[DFT-HSE06] ReSeTe(001) surface (F-43m), thickness t = 10.2 Å: computed band gap = 0.0 eV
[PBEsol+DMFT] MnFeGa (I4mm): largest lasting moment of a d shell in the paramagnet = 0.716 μB, largest instantaneous moment of a d shell = 2.165 μB
[DFT-r2SCAN] Sc5HfN4, (100)-oriented slab, thickness ≈ 13 Å, indices referred to the ordered cell, In substituted for the outermost Sc: computed band gap = 0.0 eV
[DFT-r2SCAN] PoO2 (Fm-3m): lattice constant a = 5.453 Å, density = 9.873 g/cm³, mean distance to the nearest neighbour = 2.361 Å, mean distance from O to its 4 nearest neighbours = 2.361 Å; vs lab value: a = 5.59 Å (fluorite type), density = 8.9 g/cm³ (cubic, 298 K)
[r2SCAN+D3(BJ)] In2GaSe2S (P3m1), neutral selenium monovacancy (site 3 of 4), 36-atom cell, μi = μi(pure element) (remark: doubtful: it includes the strain energy of another functional's geometry): formation energy = 3.6 eV
[DFT (LDA)] Nb6WC2N5 (P1), neutral niobium monovacancy (site 1 of 6), 28-atom cell, μi = μi(pure element) (remark: doubtful: it includes the strain energy of another functional's geometry): formation energy = 4.7 eV
[DFT-r2SCAN] Pb3Sn3S2Se4(10-10) surface (P-3m1), thickness t = 10.9 Å: computed band gap = 0.6 eV
[r2SCAN+SOC] SrLaIr4Ge4 (P4/mmm), neutral germanium monovacancy (site 1 of 2), 30-atom supercell: density of states within about 0.4 eV of the Fermi level = 0.382 states/eV per atom